Simulation summary

InAuSb2 (indium gold antimonide) [P3m1, #156] by GGA-PBEsol → density of states within about 0.2 eV of the Fermi level 0.519 states/eV per atom, mean Fermi velocity 6.581 10⁵ m/s
LaThRu6B4 (lanthanum thorium ruthenium boride) [P6/mmm, #191], ε_biax = -2% in the (10-10) plane by MACE-MPA-0 (machine-learned potential) → volume 13.6 Å³/atom
Bi2TeSe [P3m1] by PET-OMAD-S+D3(BJ) (machine-learned potential) → elastic constant C44 37.93 GPa
MgAlSe2I [P2/m], +1.8% shear strain between [001] and [010] by GGA-PBEsol (remark: without LO-TO splitting) → highest zone-center phonon 377 cm-1
intermetallic Li2IrGa [F-43m, #216] by optB88-vdW → density of states within about 0.2 eV of the Fermi level 0.296 states/eV per atom, mean Fermi velocity 8.072 10⁵ m/s
Sr2CdFeO4 [I4/mmm], -0.8% biaxial strain in the (100) plane by GGA-PBEsol → magnetic moment 0.39 μB/atom
Co2Al13Cd [Amm2], -1% biaxial strain in the (001) plane by WC → volume 16.1 Å³/atom
ordered Si0.5Ge0.5 [Pmma, #51], at 3 GPa by GGA-PBEsol → lattice constant a 3.882 Å, lattice constant b 3.893 Å, lattice constant c 5.486 Å, density 4.035 g/cm³, mean distance to the nearest neighbour 2.361 Å, shortest distance from Si to its first shell of neighbours 2.342 Å
CdSbSnI [Pmmn, #59], using the CdSbSnBr cell parameters by RPBE → calculated band gap 0.00 eV
LiMg6InO8 [P4/mmm], -0.75% biaxial strain in the (110) plane by LAK → calculated band gap 3.19 eV
anti-Ruddlesden-Popper Ca4Sb2O [I4/mmm, #139] by PBE0@PBE → calculated band gap 2.34 eV
anatase-type SnO2, ε_biax = -1.2% in the (001) plane by PBE+D3 → electron effective mass 0.21 m_e [observed: unstrained SnO2 (P42/mnm): electron mass 0.3 m_e (density-of-states)]
InGaS2, sheet, +1% biaxial strain in its plane by HSEsol → calculated smallest direct gap 2.528 eV
ScIn2N3 [P3m1] by LDA (remark: doubtful) → hole mass (harmonic mean over directions) 0.710 m_e
lithium niobate-type TiFeO3 by PW91 (remark: doubtful) → density of states within about 0.2 eV of the Fermi level 0.424 states/eV per atom, spin polarisation near the Fermi level -100 %
intermetallic PdAuIn8 [C222, #21] by r²SCAN (remark: doubtful: it includes the strain energy of another functional's geometry) → formation energy -0.20 eV/atom